Compound; Space group; Case; Functional; Remark; Surface energy [J/m2]
tetragonal Bi4Hf5; I4/m, No. 87; (001) surface, t_film = 7.6 Å; r²SCAN+D3(BJ); -; 1.45
CaHfO3; R-3; (10-11) surface, 9.1 Å film; OFR2; doubtful: it includes the strain energy of another functional's geometry; 1.42
monoclinic P2Pd8Sb; C2/m, No. 12; (100) surface, t_film = 7.1 Å; DFT-r2SCAN; -; 1.15
hexagonal HfPo; P63/mmc, No. 194; (11-20) surface, t_film = 3.7 Å; r²SCAN+SOC; doubtful: it includes the strain energy of another functional's geometry; 0.57
tetragonal SnTiZr; I4/mmm, No. 139; (001) surface, t_film = 7.8 Å; PET-OMat-S (machine-learned potential); -; 1.15
tetragonal CuHfSc2; P4/mmm, No. 123; (110) surface, t_film = 4.4 Å; DFT-PBEsol; -; 1.33
LaPtRhGe2; P4/nmm; (100) surface, 8.5 Å film; BEEF-vdW; doubtful: it includes the strain energy of another functional's geometry; 1.16
tetragonal Bi2MgSn; I-42d, No. 122; (110) surface, t_film = 7.1 Å; MACE-MPA-0 (machine-learned potential); -; 0.24